DFT results

r2SCAN meta-GGA predicts that GaB$_{4}$N$_{5}$ [R3m, No. 160] ((10$\bar{1}$0) plane strained biaxially by +2%) has an electron band mass of 0.50 m0.
DFT (PBEsol) predicts that Sc3In2N5 [R-3m] has an electron band mass of 0.60 m0.
MS2 gives MgCdSn$_{2}$O$_{6}$ [R3, No. 146] (pressure: 8 GPa) an electron band mass of 0.24 m0.
LAK predicts that Y$_{6}$ScGaN$_{8}$ [P2/m, No. 10] (remark: doubtful) has an electron band mass of 0.27 m0.
r2SCAN meta-GGA predicts that InGa$_{2}$AlTe$_{4}$ [P3m1, No. 156] has an electron band mass of 0.29 m0.
DFT (PBE) gives Ga$_{2}$Al$_{2}$AsP$_{3}$ [Fmm2, No. 42] (+1% axial strain in the [010] direction) an electron band mass of 0.18 m0.
r2SCAN meta-GGA predicts that PbAl2S4 [Cccm] (+2% biaxial strain in the (001) plane) has an electron band mass of 0.62 m0.
RPBE gives Cu$_{3}$NbSe$_{3}$S [R3m, No. 160] ((11$\bar{2}$0) plane strained biaxially by +1%) (remark: doubtful) an electron band mass of 1.10 m0.
r2SCAN meta-GGA gives Pb$_{2}$Sn$_{2}$N$_{3}$F$_{3}$ [Pmmm, No. 47] an electron band mass of 0.18 m0.
DFT (PBEsol) predicts that AlBN2 [R3m] (+2% biaxial strain in the (0001) plane, other dimensions held) has an electron band mass of 0.42 m0.
DFT (PBE) predicts that GaAlN2 [P3m1] has an electron band mass of 0.23 m0.
PBE+D3(BJ) gives Cd$_{2}$HgS$_{2}$Se [P3m1, No. 156] (remark: doubtful: the gap is so narrow that the bands may be inverted) an electron band mass of 0.04 m0.